Simulation summary

compound & symmetry & case & method & remark & highest zone-center phonon frequency [cm⁻¹] \\
\hline
FeCo4Cu3 & Pmmm & - & PET-OMat-S (machine-learned potential) & without LO-TO splitting & 271 \\
C4F12O5Sb2 & C2/c & at 1 GPa & HSE06+D3(BJ) & without LO-TO splitting & 1714 \\